Calculations on an In atom (bonded to 6 O at 2.08 to 2.35 Å) in In-Ga-Zn oxide (amorphous, 10:1:1 metal atomic ratio) (defect-free, quenched sample 6) with r²SCAN (remark: such values missed their lab check, which had only other elements; a learned potential made the glass; the sign means little, as η is near 1) yield a C_Q(¹¹⁵In) of -211 MHz and a η (EFG) of 0.92. With HSE06 on r2SCAN geometries, we obtain for an In atom (bonded to 6 O at 2.12 to 2.60 Å) in amorphous In-Ga-Zn oxide (In:Ga:Zn = 4:1:1) (defect-free, quenched sample 5) (remark: such values missed their lab check, which had only other elements; a learned potential made the glass) a C_Q(¹¹⁵In) of -203 MHz. With r²SCAN, we obtain for an In atom (neighbours O at 2.06, 2.06 and 2.17 Å; H at 1.85 and 1.94 Å; nearest metal In at 3.25 Å; 1.75 Å from the defect) at an O vacancy holding two H (charge 0; as two H on metals; the missing O was bonded to 3 In; nearest metals In at 1.8 Å, In at 2.3 Å, In at 2.4 Å, In at 3.1 Å and In at 3.3 Å) in indium zinc oxide (amorphous, 5 In per 1 Zn) (remark: such values missed their lab check, which had only other elements; a learned potential made the glass) a C_Q(¹¹⁵In) of 181 MHz and a η (EFG) of 0.59. With HSE06 on r2SCAN geometries, we obtain for an In atom (bonded to 5 O; 2.54 Å from the defect) at interstitial H (charge +1; as a hydroxyl; nearest metals In at 2.5 Å, In at 2.7 Å, Ga at 2.7 Å, In at 2.7 Å and In at 2.9 Å) in amorphous In-Ga oxide (In:Ga = 2:1) (remark: such values missed their lab check, which had only other elements; a learned potential made the glass) a C_Q(¹¹⁵In) of 274 MHz. With r²SCAN, we obtain for an In atom (bonded to 5 O at 2.08 to 2.28 Å) in amorphous In-Ga oxide (In:Ga = 3:1) (defect-free, quenched sample 8) (remark: such values missed their lab check, which had only other elements; a learned potential made the glass) a C_Q(¹¹⁵In) of -259 MHz and a η (EFG) of 0.86. Calculations on an In atom (bonded to 4 O; 3.30 Å from the defect) at interstitial H (charge -1; as a hydroxyl; nearest metals Ga at 2.5 Å, Ga at 2.5 Å, Ga at 2.6 Å, Ga at 2.6 Å and Ga at 2.9 Å) in amorphous In-Ga oxide (In:Ga = 1:5) with HSE06 on r2SCAN geometries (remark: such values missed their lab check, which had only other elements; a learned potential made the glass; metals trap two of the electrons, and in HSE06 such forms are almost never as stable as charge +1; includes a lasting rearrangement of the glass) yield a C_Q(¹¹⁵In) of -240 MHz. With HSE06 on r2SCAN geometries, we obtain for an In atom (bonded to 6 O; 3.96 Å from the defect) at interstitial H (charge +1; as a hydroxyl; nearest metals In at 2.5 Å, Ga at 2.5 Å, In at 2.6 Å, In at 2.7 Å and Zn at 2.8 Å) in In-Ga-Zn oxide (amorphous, 3:1:2 metal atomic ratio) (remark: such values missed their lab check, which had only other elements; a learned potential made the glass) a C_Q(¹¹⁵In) of -279 MHz. With LAK on r2SCAN geometries, we obtain for an In atom (bonded to 5 O; 3.98 Å from the defect) at an O vacancy with one H 2.7 Å away (charge -1; as H on metal; the missing O was bonded to 2 In and 1 Ga; the metals nearest to the vacant site are In at 1.5 Å, Ga at 1.7 Å, In at 2.9 Å, Zn at 3.2 Å and In at 3.3 Å) in amorphous In-Ga-Zn oxide (In:Ga:Zn = 3:1:1) (remark: such values missed their lab check, which had only other elements; a learned potential made the glass; metals trap two of the electrons, and in HSE06 such forms are almost never as stable as charge +1; includes a lasting rearrangement of the glass) a C_Q(¹¹⁵In) of -236 MHz. With HSE06 on r2SCAN geometries, we obtain for an In atom (bonded to 5 O; 3.76 Å from the defect) at an O vacancy (charge 0; the missing O was bonded to 1 In, 1 Ga and 1 Zn; nearest metals Ga at 1.6 Å, In at 1.6 Å, Zn at 2.0 Å, In at 3.3 Å and Zn at 3.4 Å) in amorphous In-Ga-Zn oxide (In:Ga:Zn = 2:1:2) (remark: such values missed their lab check, which had only other elements; a learned potential made the glass) a C_Q(¹¹⁵In) of -168 MHz. Calculations on an In atom (bonded to 5 O; 3.77 Å from the defect) at interstitial H (charge -1; as a hydroxyl; nearest metals Zn at 2.6 Å, Zn at 2.7 Å, In at 3.0 Å, Ga at 3.5 Å and In at 3.8 Å) in low-density a-InGaZnO4 (ρ = 4.75 g/cm³) with HSE06 on r2SCAN geometries (remark: such values missed their lab check, which had only other elements; a learned potential made the glass; the structure isn't a minimum in HSE06; metals trap two of the electrons, and in HSE06 such forms are almost never as stable as charge +1; includes a lasting rearrangement of the glass) yield a C_Q(¹¹⁵In) of 271 MHz. Calculations on an In atom (bonded to 4 O and 1 H; to 5 O without the defect; 1.92 Å from the defect) at interstitial H (charge -1; as H on metal; nearest metals Ga at 1.8 Å, In at 1.9 Å, Ga at 2.8 Å, Ga at 3.0 Å and Zn at 3.2 Å) in In-Ga-Zn oxide (amorphous, 1:4:1 metal atomic ratio) with HSE06 on r2SCAN geometries (remark: such values missed their lab check, which had only other elements; a learned potential made the glass; usually not the lowest form at this charge) yield a C_Q(¹¹⁵In) of 165 MHz. Calculations on an In atom (neighbours O at 2.07, 2.11, 2.21 and 2.24 Å; H at 1.75 Å; nearest metal Zn at 3.25 Å; 1.75 Å from the defect) at an O vacancy holding two H (charge 0; as two H on metals; the missing O was bonded to 4 In; nearest metals In at 2.1 Å, In at 2.3 Å, In at 2.4 Å, In at 2.8 Å and Zn at 3.7 Å) in indium zinc oxide (amorphous, 2 In per 1 Zn) with HSE06 on r2SCAN geometries (remark: such values missed their lab check, which had only other elements; a learned potential made the glass) yield a C_Q(¹¹⁵In) of -222 MHz and a η (EFG) of 0.79. With HSE06 on r2SCAN geometries, we obtain for an In atom (bonded to 6 O; 2.61 Å from the defect) at interstitial H (charge +1; as a hydroxyl; nearest metals Zn at 2.4 Å, Zn at 2.4 Å, In at 2.5 Å, In at 2.6 Å and In at 2.7 Å) in In-Ga-Zn oxide (amorphous, 2:1:3 metal atomic ratio) (remark: such values missed their lab check, which had only other elements; a learned potential made the glass; the sign means little, as η is near 1) a C_Q(¹¹⁵In) of -142 MHz. With HSE06 on r2SCAN geometries, we obtain for an In atom (bonded to 5 O and 1 H; to 5 O without the defect; 1.91 Å from the defect) at interstitial H (charge -1; as H on metal; nearest metals Zn at 1.9 Å, In at 1.9 Å, Zn at 2.2 Å, Zn at 2.5 Å and Zn at 3.2 Å) in In-Ga-Zn oxide (amorphous, 1:1:4 metal atomic ratio) (remark: such values missed their lab check, which had only other elements; a learned potential made the glass; usually not the lowest form at this charge; includes a lasting rearrangement of the glass) a C_Q(¹¹⁵In) of 301 MHz. With HSE06 on r2SCAN geometries, we obtain for an In atom (bonded to 6 O; to 5 O without the defect; 3.94 Å from the defect) at an O vacancy (charge +2; the missing O was bonded to 4 Zn; nearest metals Zn at 1.9 Å, Zn at 2.2 Å, Zn at 2.4 Å, Zn at 2.7 Å and Zn at 2.9 Å) in amorphous In-Ga-Zn oxide (In:Ga:Zn = 1:1:2) (remark: such values missed their lab check, which had only other elements; a learned potential made the glass) a C_Q(¹¹⁵In) of 258 MHz. With LAK on r2SCAN geometries, we obtain for an In atom (bonded to 5 O; 3.13 Å from the defect) at an O vacancy (charge 0; the missing O was bonded to 2 In and 2 Zn; nearest metals Zn at 1.4 Å, In at 1.8 Å, Zn at 2.3 Å, In at 3.1 Å and Zn at 3.2 Å) in In-Ga-Zn oxide (amorphous, 1:3:2 metal atomic ratio) (remark: such values missed their lab check, which had only other elements; a learned potential made the glass; the sign means little, as η is near 1) a C_Q(¹¹⁵In) of 232 MHz. Calculations on an In atom (bonded to 4 O; to 5 O without the defect; 2.35 Å from the defect) at an O vacancy (charge 0; the missing O was bonded to 3 In and 1 Zn; nearest metals Zn at 1.6 Å, In at 2.1 Å, In at 2.3 Å, In at 2.8 Å and In at 2.9 Å) in In-Ga-Zn oxide (amorphous, 5:1:6 metal atomic ratio) with r²SCAN (remark: such values missed their lab check, which had only other elements; a learned potential made the glass) yield a C_Q(¹¹⁵In) of 263 MHz and a η (EFG) of 0.28. With r²SCAN, we obtain for an In atom (with a share of the trapped electrons; neighbours O at 2.18, 2.20, 2.35 and 2.49 Å; nearest metal In at 2.78 Å; 4.08 Å from the defect) at interstitial H (charge -1; as a hydroxyl; nearest metals Ga at 2.3 Å, Ga at 2.5 Å, Ga at 2.5 Å, Ga at 2.6 Å and In at 3.0 Å) in indium gallium oxide (amorphous, 1 In per 2 Ga) (remark: such values missed their lab check, which had only other elements; a learned potential made the glass; metals trap two of the electrons, and in HSE06 such forms are almost never as stable as charge +1; includes a lasting rearrangement of the glass) a C_Q(¹¹⁵In) of -346 MHz and a η (EFG) of 0.38. With HSE06 on r2SCAN geometries, we obtain for an In atom (bonded to 5 O at 2.07 to 2.27 Å) in In-Ga-Zn oxide (amorphous, 1:2:1 metal atomic ratio) (defect-free, quenched sample 5) (remark: such values missed their lab check, which had only other elements; a learned potential made the glass) a C_Q(¹¹⁵In) of 186 MHz. Calculations on an In atom (bonded to 5 O; 3.38 Å from the defect) at an O vacancy (charge 0; the missing O was bonded to 3 In; nearest metals In at 1.9 Å, In at 2.0 Å, In at 2.3 Å, In at 2.5 Å and In at 3.4 Å) in amorphous In2O3 with LAK on r2SCAN geometries (remark: such values missed their lab check, which had only other elements; a learned potential made the glass; it may ionize in a larger cell; includes a lasting rearrangement of the glass) yield a C_Q(¹¹⁵In) of -204 MHz. Calculations on an In atom (bonded to 5 O; 3.34 Å from the defect) at an O vacancy holding one H (charge +1; as H on metal; the missing O was bonded to 3 In and 1 Ga; nearest metals In at 2.5 Å, In at 2.5 Å, In at 2.7 Å, Ga at 2.7 Å and In at 3.0 Å) in indium gallium oxide (amorphous, 1 In per 1 Ga) with r²SCAN (remark: such values missed their lab check, which had only other elements; a learned potential made the glass; includes a lasting rearrangement of the glass) yield a C_Q(¹¹⁵In) of 297 MHz and a η (EFG) of 0.78. With HSE06 on r2SCAN geometries, we obtain for an In atom (bonded to 5 O; 2.28 Å from the defect) at an O vacancy (charge +2; the missing O was bonded to 4 In; nearest metals In at 2.3 Å, In at 2.5 Å, In at 2.7 Å, In at 2.8 Å and Zn at 3.1 Å) in indium zinc oxide (amorphous, 1 In per 1 Zn) (remark: such values missed their lab check, which had only other elements; a learned potential made the glass; includes a lasting rearrangement of the glass) a C_Q(¹¹⁵In) of 188 MHz. With r²SCAN, we obtain for an In atom (bonded to 6 O; 2.60 Å from the defect) at interstitial H (charge -1; as a hydroxyl; nearest metals Ga at 2.6 Å, Ga at 2.6 Å, In at 2.6 Å, Ga at 2.6 Å and In at 2.7 Å) in In-Ga-Zn oxide (amorphous, 3:2:1 metal atomic ratio) (remark: such values missed their lab check, which had only other elements; a learned potential made the glass; it may ionize in a larger cell; metals trap two of the electrons, and in HSE06 such forms are almost never as stable as charge +1; the sign means little, as η is near 1) a C_Q(¹¹⁵In) of 229 MHz and a η (EFG) of 0.95. Calculations on an In atom (bonded to 5 O; 2.93 Å from the defect) at an O vacancy (charge 0; the missing O was bonded to 1 In and 3 Zn; nearest metals Zn at 1.5 Å, Zn at 1.7 Å, Zn at 1.8 Å, In at 2.8 Å and In at 2.9 Å) in indium zinc oxide (amorphous, 1 In per 2 Zn) with HSE06 on r2SCAN geometries (remark: such values missed their lab check, which had only other elements; a learned potential made the glass) yield a C_Q(¹¹⁵In) of 151 MHz. Calculations on an In atom (bonded to 5 O; to 6 O without the defect; 3.68 Å from the defect) at interstitial H (charge -1; as a hydroxyl; nearest metals Ga at 2.1 Å, Ga at 2.3 Å, In at 2.4 Å, Zn at 2.7 Å and Zn at 3.2 Å) in In-Ga-Zn oxide (amorphous, 2:3:1 metal atomic ratio) with LAK on r2SCAN geometries (remark: such values missed their lab check, which had only other elements; a learned potential made the glass; the structure isn't a minimum in HSE06; metals trap two of the electrons, and in HSE06 such forms are almost never as stable as charge +1; the sign means little, as η is near 1) yield a C_Q(¹¹⁵In) of 263 MHz.